DFT results

a-(SiO₂)₀.₇₅(Na₂O)₀.₂₀₆(B₂O₃)₀.₀₄₄ by r2SCAN+rVV10 (remark: a learned potential made the glass) => mass density 2.359 g/cc, modulus of elasticity in tension 49.9 GPa, mean coordination of the cations 4.24, mean bond length ⟨d⟩ 1.907 angstrom, energy of formation -2.77 eV/atom
a-(Al₂O₃)₀.₈₃(Ta₂O₅)₀.₁₇ by r2SCAN meta-GGA (remark: a learned potential made the glass) => static dielectric constant 10.8